monoclinic AlO4P (space group #4) (biaxially strained by +2.4% in the (001) plane) was studied in DFT-PBEsol, where its lowest zone-center optical phonon frequency (negative if imaginary) equals -28.47 cm⁻¹.
Within DFT-HSE06, trigonal Al3Ni2Ti (space group #164) is found to have an enthalpy of formation of -0.54 eV/atom.
Within DFT-PBEsol, tetragonal BiOSbSr4 (space group #107) (remark: without LO-TO splitting) is found to have a top zone-centre optical mode of 279 cm⁻¹.
tetragonal LuMn2Si2 (space group #139) was studied in DFT-r2SCAN, where its net spin moment equals 0.89 μ_B/atom.
Within DFT-HSE06, monoclinic CoCu2Fe2 (space group #10) is found to have a volume of 12.4 Å3/atom.
monoclinic O2RbSb (space group #15) was studied in DFT-PBEsol, where its average ε∞ equals 3.699 and its n∞ (orientational average) equals 1.923.
monoclinic ordered CrTe1.5Se0.5 (space group #4) was studied in DFT-PBEsol, where its net spin moment equals 0.77 μ_B/atom.
Within DFT-r2SCAN, trigonal BaP2S8Ti (space group #147) is found to have a lowest zone-center optical phonon frequency (negative if imaginary) of 51.15 cm⁻¹.